MgNbPt [F-43m] by PBE => theoretical density 8.71 g/cm^3, E_compound − E_competing phases 326 meV/atom, energy of cohesion 4.95 eV atom⁻¹, electronic DOS g(EF) 1.25 per eV per atom
YScS2 [P63/mmc] by linear response in r2SCAN => λe-ph 0.50